Simulation summary

Compound  Space group  System  Functional  Result
HfV2WO10  P4  neutral vanadium vacancy, 28-atom cell  vdW-DF-cx  calculated widest gap near the Fermi level 1.780 eV; calculated gap between filled and empty levels 0.000 eV
Cu2SnCl6  R-3  freestanding sheet, 2 layers  HSE06+D3  calculated band gap 2.39 eV
SrTa2O6  C2/m  (010) surface, 7.7 Å film  HSE06 hybrid DFT  surface energy 0.88 J/m2
Ge4SSe3  P2_1/m  freestanding sheet, 3 layers  sX-LDA  calculated smallest direct gap 1.470 eV